Calculated properties

| Formula | Space group | Case | measured | Theory | Formation energy [eV per atom] |
|---|---|---|---|---|---|
| orthorhombic Y3CBi | Cmcm, #63 | spin-restricted | - | rev-vdW-DF2 | -0.6 |
| hexagonal Zr6ZnSb2 | P-62m, #189 | - | - | r2SCAN | -0.6 |
| monoclinic Zr4Os2In5 | P2/m, #10 | - | - | r2SCAN | -0.4 |
| tetragonal Pd8Se | I4/mmm, #139 | - | - | r2SCAN | 0.0 |
| tetragonal stannic sulfide (SnS2) | P4_2/mnm, #136 | - | SnS2 (hexagonal, P-3m1): formation enthalpy -0.5307 eV/atom (298.15 K) | r2SCAN | -0.3 |
| cubic Ir3Cu | Pm-3m, #221 | - | - | r2SCAN | 0.2 |
| monoclinic KVO2(SeO4)·H2O | P2_1/c, #14 | - | - | HSE06 | -1.5 |
| α-quartz beryllium difluoride | P3_121, #152 | - | formation enthalpy -1026.8 kJ/mol (quartz type, 298 K) | r2SCAN | -3.5 |